First-principles data

Within r2SCAN+rVV10, CdZnTeSe (R3m) is found to have a density ρ of 5.65 g/cm³, an E_hull (compound itself excluded from the hull) of 32 meV/atom and a cohesive energy of 2.70 eV per atom.
Within r2SCAN+rVV10, InGaBi2 (P-4m2) is found to have a second-highest principal plasma energy divided by the highest of 1, a solar absorptivity of a planar surface of 35 %, a T_vis (daylight, 10 nm thick film) of 12 %, a plasmonic quality factor −ε1/ε2 at 633 nm of 0.23, a reflectance (633 nm) of 70 % and a variation of reflectance R with polarisation at 633 nm of 2 points.
Within r2SCAN, Ca2FeIrO6 double perovskite is found to have a net spin moment of 0.00 μB per atom.
Within r2SCAN, BaMg2 (P63/mmc) is found to have a formation energy per atom of -0.10 eV per atom. When it is measured, the formation enthalpy is -6.4 kJ/mol (MgZn2 type (C14), 298 K).
Within r2SCAN, the (113) surface of WNi6Al (P4/mmm) (no spin) is found to have a vacuum work function of 4.86 eV.
Li2ZnSe2 (P3m1) was studied in r2SCAN, where its high-frequency relative permittivity used in polaron modelling equals 5.42 and its static dielectric constant ε0 in the Fröhlich polaron model equals 12.7.
Within r2SCAN, Zr6Ge2O (P4/mnc) is found to have a density ρ of 7.02 g/cm³, an E_hull (compound itself excluded from the hull) of 254 meV/atom, a cohesive energy of 5.92 eV per atom and a DOS(EF) of 0.45 per eV per atom.
Within r2SCAN, Zr3TcPd2 (P4/mmm) (remark: the magnetic order is undecided) is found to have a maximum local magnetic moment of 0.18 Bohr magnetons, a magnetisation μ0M of 0.00 T, a modulus of the electron spin polarization P(EF) of 0.00 % and a min(E_non-FM) − EFM of -1 meV per magnetic atom.
A (132)-oriented surface of MgHg2Se3 (Imm2) was studied in r2SCAN, where its specific surface energy equals 0.30 J m-2.
Zn2GeS4 (I-4) was studied in r2SCAN+rVV10, where its net spin moment equals 0.00 μB per atom.
Within Boltzmann equation in the hybrid HSE06, perovskite NdScO3 is found to have a proportion of lattice thermal conductivity due to interband phonon tunnelling at 300 K (Boltzmann transport, HSE06) of 8.26 %, a max-to-min anisotropy ratio of the phonon thermal conductivity at 300 K from HSE06 BTE calculations of 1.16, a lattice contribution to the thermal conductivity at 300 K, minimized over direction (Boltzmann equation, HSE06 hybrid functional) of 4.75 W m⁻¹ K⁻¹, an average phonon broadening relative to mode frequency at 300 K from the BTE with the HSE06 hybrid functional of 2.59 %, a direction-averaged lattice thermal conductivity κ_lat at 300 K from the HSE06 phonon BTE of 5.01 W m⁻¹ K⁻¹ and a directionally averaged HSE06 κL at 300 K with 20 nm grains of 2.02 W m⁻¹ K⁻¹.
ε-Lu2S3 was studied in G0W0 with spin-orbit coupling, where its theoretical band-gap energy equals 4.03 eV. In experiments on Lu2S3 (R-3c), the band gap is 3.18 eV (corundum).
Within r2SCAN, PdAg7 (Fm-3m) is found to have a shear modulus μ of 35 GPa and a Young's modulus (Y) of 95 GPa.
Bi14WO24 (P1) was studied in r2SCAN, where its conduction-band effective mass equals 1.20 mₑ.
Zr8C3N4 (C2/m) was studied in r2SCAN, where its bulk resistivity at room temperature equals 23.3 μΩ·cm.
Within DD-r2SCANH with spin-orbit coupling, Al2Ge2O7 (C2/c) is found to have a theoretical band-gap energy of 7.67 eV.
Within r2SCAN+rVV10, Y6MnBi2 (P-62m) is found to have a mean atomic volume of 28.9 A^3/atom.
Within r2SCAN, Ba8SrB6N12 (Pm-3m) is found to have a net spin moment of 0.00 μB per atom.
Within r2SCAN, Er4C2O (R-3m) is found to have a formation energy per atom of -1.37 eV per atom.
Within HSE06, antiperovskite Li3OBr (Pm-3m) (temperature: 300) is found to have a largest eigenvalue of the κl tensor at 300 K (HSE06 + BTE) of 5.17 W m⁻¹ K⁻¹, an average lattice thermal conductivity without isotope scattering at 300 K from the Boltzmann transport equation using HSE06 of 5.28 W m⁻¹ K⁻¹, a τ_4ph⁻¹/τ_tot⁻¹ for heat-carrying phonons at T = 300 K (HSE06, Boltzmann equation) of 15.4 %, a mean free path above which phonons carry half of the heat at 300 K (Boltzmann transport, HSE06) of 22.0 nm, a κ_lat (a axis, 300 K, HSE06 BTE) of 5.17 W m⁻¹ K⁻¹ and a BTE-calculated LTC along the b axis at 300 K using HSE06 of 5.17 W m⁻¹ K⁻¹.
Gd3CuO6 (P-1) (temperature: 300) was studied in HSE06 (remark: without scattering by spins), where its largest eigenvalue of the κl tensor at 300 K (HSE06 + BTE) equals 3.92 W m⁻¹ K⁻¹, its average lattice thermal conductivity without isotope scattering at 300 K from the Boltzmann transport equation using HSE06 equals 3.51 W m⁻¹ K⁻¹, its κ_lat (a axis, 300 K, HSE06 BTE) equals 3.73 W m⁻¹ K⁻¹, its BTE-calculated LTC along the b axis at 300 K using HSE06 equals 3.77 W m⁻¹ K⁻¹ and its component of the lattice thermal conductivity tensor along c at 300 K (DFT-HSE06, BTE) equals 2.96 W m⁻¹ K⁻¹.
A (10-10)-oriented surface of La2Al7 (P-3m1) was studied in r2SCAN, where its vacuum work function equals 3.26 eV.
Mo5Cr11 (Pm) was studied in r2SCAN+rVV10, where its maximum local magnetic moment equals 2.40 Bohr magnetons, its magnetisation μ0M equals 0.01 T and its modulus of the electron spin polarization P(EF) equals 2 %.
Zn3Se2S (Cc) was studied in r2SCAN, where its high-frequency dielectric constant ε∞ (r2SCAN) equals 6.07.
Within r2SCAN, Th2SiS (I41/amd) is found to have a net spin moment of 0.00 μB per atom.
Within r2SCAN, Zr3Al3C5 (P63/mmc) is found to have a formation energy per atom of -0.69 eV per atom.
YBi2O4Br (P4/mmm) was studied in HSE06, where its theoretical band-gap energy equals 2.23 eV.
Within HSE06, SrPd3O6 (Cmmm) (temperature: 300) is found to have a component of the lattice thermal conductivity tensor along c at 300 K (DFT-HSE06, BTE) of 52.39 W m⁻¹ K⁻¹.
Ba2PtAl (R3m) was studied in PBEsol, where its formation energy per atom equals -0.58 eV per atom.
Within r2SCAN, PdAl4Si (R-3m) is found to have a shear modulus μ of 37 GPa and a Young's modulus (Y) of 99 GPa.
Within r2SCAN, BaZnSi (P63/mmc) is found to have a √⟨v_F²⟩ of 4.64 10⁵ m/s, a Drude plasma frequency for E ∥ a of 2.31 eV, a b-axis plasma frequency of 2.31 eV and a Drude plasma frequency for E ∥ c of 1.20 eV.
A (100)-oriented surface of Ti3NbO8 (P2/m) was studied in r2SCAN+rVV10, where its vacuum work function equals 4.88 eV.